DFT results

aqueous conversion of [RuO(C2O4)(H2O)3] (octahedral, triplet, ligand bound by 2 carboxyl O) to [Ru(C2O4)(OH)2(H2O)2] (octahedral, singlet, ligand bound by 2 carboxyl O), balanced by liquid water; ligand, in any protonation state: oxalate by LC-ωPBE-D3(BJ)/SMD//B3LYP-D4 with no outer waters (remark: not checked against measurements) => ΔG° at 25 °C 32.9 kJ mol⁻¹
VAl3 in I4/mmm, D022 structure, in tension along [001], other stresses relaxed by DFT (r2SCAN) => small-strain Young's modulus 271 GPa
reaction of H₃PO₄ with Zr(OH)₃–OZr(OH)₃ (model compound for ZrO₂) that cleaves the Zr–O linkage in aqueous solution, no additional explicit waters, 1 M etchant, path with the incoming group binding the metal first by r2SCAN-D4/SMD//B3LYP-D4 (remark: this method missed its lab check; the change with temperature is unreliable; the metal has fewer neighbors than in many solids, so may react far more easily than its film; the metal may hold too few waters; ωB97M-V's barriers on metals are below measured ones; forms with a further bridge, which can be much lower, were left out) => log10 of the Eyring rate constant per bond (s⁻¹) at 80 °C and 1 M etchant 4.6, log10 of the Eyring rate constant per bond (s⁻¹) at 160 °C and 1 M etchant 6.1
HfS₂ (P-3m1) with 2.08% N substitution for S (6.2×10²⁰ cm⁻³), layered bulk, neutral dopants in a periodic supercell, undoped r2SCAN+rVV10 lattice parameters, without SOC by r2SCAN on r2SCAN+rVV10 geometries (remark: not checked against measurements) => VBM position above E_F in the charged, jellium-compensated undoped cell with the same hole count 0.124 eV
a-InGaO (In:Ga = 2:1), O atom (bonded to 2 In and 1 Ga at 1.81 to 2.17 Å), no defects, quench #5 by DFT (r2SCAN) (remark: such values missed their lab check; a learned potential made the glass) => ¹⁷O quadrupole coupling constant (C_Q) 3.08 MHz, quadrupolar asymmetry parameter η_Q 0.84
w-Zn₀.₆₇Mg₀.₃₃O with 4.17% S on the anion sublattice, stress-free, single Zn₃₂Mg₁₆O₄₆S₂ special quasirandom structure, lowest-barrier path found without constraints for polarization reversal in 48 formula units by DFT (PBEsol) (remark: not checked against measurements) => ferroelectric switching energy barrier 53.6 meV per formula unit
reaction Rh(CH2CHCHCH2)(Cp)* + H* → Rh(CH2CHCHCH2)* + CpH* on Rh(211) precovered with 11.2 H per nm², surface cell area 1.78 nm² by r2SCAN+rVV10//rev-vdW-DF2 (remark: the same calculation in rev-vdW-DF2 missed its lab check on clean surfaces' barriers; the barrier may be too low, as DFT didn't follow the whole path; DFT didn't follow the whole path; the slab's lower magnetic state isn't used) => E_TS − E_IS, with the reactants adsorbed separately as the initial state 0.83 eV
product-side complex on the gas-phase ligand-exchange pathway from WO₂Cl₂ + SiH(CH₃)₃ to WH(O)₂Cl + SiCl(CH₃)₃, singlet spin state by r2SCAN-D4//ωB97X-D3(BJ) (remark: not checked against measurements) => 298 K enthalpy referenced to the isolated reactants -4.8 kJ mol⁻¹